Calculations on a Zr atom (bonded to 6 O at 1.99 to 2.61 Å and 1 Cl at 3.13 Å; bonded to the added Cl; 1.5 Å into the orthorhombic Hf0.5Zr0.5O2 from the interface) at an O vacancy with added Cl (charge +3; 0.5 Å into the amorphous SiO2 from the interface) in a stack of orthorhombic Hf0.5Zr0.5O2(100) on amorphous SiO2 with PBEsol ΔSCF on HSE06 geometries (remark: atoms' shifts narrowly missed their lab check; one small model of the interface; the alloy is an ordered stand-in; a final state kept from drawing electrons into an empty level) yield a core-level Zr 3d binding-energy shift (relative to the mean line inside the orthorhombic Hf0.5Zr0.5O2 without the defect) of 0.91 eV, an initial-state part of the Zr 3d shift (relative to the mean line inside the orthorhombic Hf0.5Zr0.5O2 without the defect) of 0.87 eV and a final-state (screening) part of the Zr 3d shift (relative to the mean line inside the orthorhombic Hf0.5Zr0.5O2 without the defect) of 0.04 eV.